Simulation summary

Task: estimate the r2SCAN meta-GGA result for α-CdSO4 (Pmn21) (at 300 K).
Answer: lattice thermal conductivity 1.6 W/(m K), isotopically pure lattice thermal conductivity 1.6 W/(m K), lattice thermal conductivity in 100 nm grains 1.4 W/(m K), lattice thermal diffusivity 0.72 mm²/s and heat capacity weighted anharmonic linewidth percent of frequency 4.4

Task: estimate the r2SCAN meta-GGA result for wurtzite InN (P6_3mc) (600 K).
Answer: lattice thermal conductivity 47 W/(m K), isotopically pure lattice thermal conductivity 47 W/(m K), lattice thermal conductivity in 100 nm grains 23 W/(m K), lattice thermal diffusivity 19 mm²/s, isochoric heat capacity 2.48 MJ/(m³ K) and heat capacity weighted anharmonic linewidth percent of frequency 0.60

Task: estimate the r2SCAN meta-GGA result for LaSO4Cl (P2_1/c) (300 K).
Answer: lattice thermal conductivity 0.99 W/(m K), isotopically pure lattice thermal conductivity 1.0 W/(m K), lattice thermal conductivity in 100 nm grains 0.92 W/(m K), lattice thermal diffusivity 0.53 mm²/s and heat capacity weighted anharmonic linewidth percent of frequency 3.4

Task: estimate the r²SCAN+rVV10 result for Sr3PBr3 (I4132) (at 300 K).
Answer: lattice thermal conductivity 1.5 W/(m K), lattice thermal conductivity in 100 nm grains 1.0 W/(m K), lattice thermal diffusivity 1.3 mm²/s, four phonon percent of heat carrying phonons scattering 10 and tunnelling percent of conductivity 13

Task: estimate the r2SCAN meta-GGA result for SrB5O7F3 (Cmc21) (at 600 K).
Answer: lattice thermal conductivity 1.7 W/(m K), isotopically pure lattice thermal conductivity 1.8 W/(m K), lattice thermal conductivity in 100 nm grains 1.6 W/(m K), lattice thermal diffusivity 0.56 mm²/s and heat capacity weighted anharmonic linewidth percent of frequency 3.4

Task: estimate the r²SCAN+rVV10 result for Ba2CN2Cl2 (C2/m) (300 K).
Answer: lattice thermal conductivity (a) 3.9 W/(m K) and lattice thermal conductivity (b) 3.8 W/(m K)

Task: estimate the r²SCAN+U result for MgCoP4O12 (C2/c) (at 600 K).
Answer: lattice thermal conductivity (a) 1.5 W/(m K), lattice thermal conductivity (b) 1.9 W/(m K) and lattice thermal conductivity (c) 1.5 W/(m K)

Task: estimate the r2SCAN meta-GGA result for Cs3B12H12I (R-3m) (300 K).
Answer: lattice thermal conductivity 0.36 W/(m K), isotopically pure lattice thermal conductivity 0.36 W/(m K), lattice thermal conductivity in 100 nm grains 0.35 W/(m K) and lattice thermal diffusivity 0.29 mm²/s